Computed values

Formula	Symmetry	System	Method	Remark	Result
trigonal Tb2Cd7	#164	(11-20) face	DFT-r2SCAN	on (11−20), with the saddle 0.41 eV below the gas	dissociative adsorption barrier of gas-phase H2O (r2SCAN) 0.00 eV
orthorhombic TiTaSi	#69	-	DFT-r2SCAN	-	mean atomic volume 15.7 Å3/atom